Calculated properties

fcc Cu asymmetric Σ75 grain boundary (3 -4 0)/(2 -11 10) (52.2°) with interstitial S, site at rank 33 of 62 in descending stability according to a machine-learned interatomic potential, solute atoms per area 1.04 nm⁻² by r²SCAN (remark: the solute changed the boundary's structure) → closest S-Cu approach 2.37 angstrom, Q$_{Bader}$ of solute S -0.76 e, Voronoi polyhedron volume of the S impurity 13.3 Å3